## Cs2AgRhH6 [P-3m1]
OFR2 results
hole mass (harmonic mean over directions): 1.757 m_e

## Ag3AuSe2 [R32]
DFT (LDA) results
hole mass (harmonic mean over directions): 0.759 m_e

## YMoN3 [Ama2]
AM05 results
hole mass (harmonic mean over directions): 0.816 m_e

## Rb2NaInI4 [P2/m]
TASK results
remark: doubtful
hole mass (harmonic mean over directions): 1.356 m_e

## InGa4Al2P7 [R3m]
DFT (r2SCAN) results
hole mass (harmonic mean over directions): 0.368 m_e

## BaAu2HfSe3S [P1]
DFT (r2SCAN) results
hole mass (harmonic mean over directions): 0.632 m_e
shear modulus (Hill average): 8.63 GPa
Young's modulus (Hill average): 23.37 GPa
Poisson's ratio (Hill average): 0.354
longitudinal speed of sound in a polycrystal: 2.317 km/s

## Y4SeS5 [Cm]
DFT (r2SCAN) results
hole mass (harmonic mean over directions): 0.697 m_e
highest zone-centre vibration of the computed cell: 304.7 cm⁻¹
energy of mixing from Y2Se3 and Y2S3 in the C2/m structure: -1.773 meV/atom

## AgTlSnCl3F3 [P1]
DFT-PBEsol results
remark: doubtful
hole mass (harmonic mean over directions): 4.446 m_e

## SrScInO4 [Cmc21]
AK13 results
remark: doubtful
hole mass (harmonic mean over directions): 2.647 m_e

## KNbTe2 [P-6m2]
DFT (LDA) results
hole mass (harmonic mean over directions): 0.808 m_e

## NaCdP [P4/nmm]
DFT (LDA) results
remark: doubtful: the gap is so narrow that the bands may be inverted
hole mass (harmonic mean over directions): 0.087 m_e

## K2CdSnS4 [I-42m]
BLYP results
hole mass (harmonic mean over directions): 1.186 m_e

## Cu2Al2S3Te [C2]
DFT (r2SCAN) results
hole mass (harmonic mean over directions): 0.552 m_e

## LiGaSbH [P3m1]
DFT (r2SCAN) results
hole mass (harmonic mean over directions): 0.171 m_e

## KNa2VO8 [I-42m]
DFT (r2SCAN) results
hole mass (harmonic mean over directions): 5.102 m_e
highest zone-centre vibration of the computed cell: 965.0 cm⁻¹

## PbCdSnS3 [P3m1]
DFT-PBEsol results
hole mass (harmonic mean over directions): 0.436 m_e

## Rb2BeO2 [I4/mmm]
DFT-PBEsol results
hole mass (harmonic mean over directions): 2.109 m_e
shear modulus (Hill average): 10.86 GPa
Young's modulus (Hill average): 29.17 GPa
elastic constant C11: 44.35 GPa
elastic constant C12: 19.96 GPa

## In2Ga2TeSe2S [Cm]
r2SCAN+rVV10 results
hole mass (harmonic mean over directions): 0.348 m_e
energy of mixing from In4TeSe2S and Ga4TeSe2S in the Cm structure: 12.68 meV/atom

## Be2CdZn2S5 [R3m]
DFT (r2SCAN) results
hole mass (harmonic mean over directions): 0.707 m_e

## InAl2GaO6 [Cm]
r2SCAN+rVV10 results
hole mass (harmonic mean over directions): 2.653 m_e
energy of mixing from InAl3O6 and InGa3O6 in the Cm structure: 7.801 meV/atom

## BaSrAl4S4Se4 [C222]
DFT-PBEsol results
hole mass (harmonic mean over directions): 0.795 m_e
shear modulus (Hill average): 20.61 GPa
Young's modulus (Hill average): 51.78 GPa
highest zone-centre vibration of the computed cell: 472.7 cm⁻¹
energy of mixing from BaAl2S2Se2 and SrAl2S2Se2 in the Cccm structure: 2.429 meV/atom
Poisson's ratio (Hill average): 0.256

## Sn3S5Se [P31m]
HLE17 results
hole mass (harmonic mean over directions): 1.588 m_e

## SnHgS2 [P-3m1]
rSCAN results
hole mass (harmonic mean over directions): 0.521 m_e

## Ba5SnS6 [C2/m]
TASK results
remark: doubtful
hole mass (harmonic mean over directions): 1.645 m_e